a-CaMgSi2O6, reaction Ca-O + H2O → Ca-OH + H-O of one molecule with one Ca-O bond, at one 2.45 Å bond picked for a low transition state and for a low product, with the attacked Ca bonded to 5 O, and the leaving O to 1 Si, 1 Mg and 1 Ca at angles of 98° and 137° to the bond by r2SCAN on r2SCAN+rVV10 geometries (remark: barely checked against measurements; a learned potential made the glass; other bonds change too; probably about 0.2 eV too low, to judge by coupled cluster on molecules; the search is unsure in glasses with a metal) -> transition-state energy (relative to the free gas and the empty glass) -0.33 eV, activation barrier (from the molecule's lowest state beside the bond) 0.27 eV
adsorbate-free Si(100) with p(2×2) dimer buckling, reaction GeCl4 → GeCl3* + Cl*, 1.18 nm² cell by r2SCAN+rVV10 (remark: this method missed its lab check on barriers; a lower path may exist) -> transition-state energy (relative to the separated reactants) -0.36 eV
amorphous Al2O3 surface bearing 7.2 OH groups per nm², reaction [C5H7O2]* + Ru(EtCp)2 → EtCp* + [C5H7O2]Ru(EtCp)* (Ru(EtCp)2 = bis(ethylcyclopentadienyl)ruthenium) at a full inhibitor layer of acetylacetone (enol) (bound by Hacac + OH* → C5H7O2* + H2O; 3.6 per nm²), 1.11 nm² cell by optB88-vdW//r2SCAN+rVV10 (remark: not checked against measurements; a surface atom is drawn up, over an unknown barrier; from a constrained structure, not a true saddle; one patch of a glass that a learned potential made; the slab has a lower form) -> transition-state energy (relative to the separated reactants) 3.08 eV
clean Ru(0001) surface, reaction Ru(tmm)(CO)3 → C7H5O3Ru* + H* (by C-H scission; Ru(tmm)(CO)3 = tricarbonyl(trimethylenemethane)ruthenium) at a full inhibitor layer of trimethylamine (bound by NMe3 → C3H8N* + ½ H2; 3.2 per nm²), 1.57 nm² cell by optB88-vdW//r2SCAN+rVV10 (remark: not checked against measurements) -> transition-state energy (relative to the separated reactants) 0.81 eV, activation barrier (from the adsorbed state) 1.60 eV, shift of the transition-state energy by the inhibitor (inhibited less uninhibited surface, each at its best site) 3.54 eV, reaction energy (from the separated reactants to the adsorbed products) 0.35 eV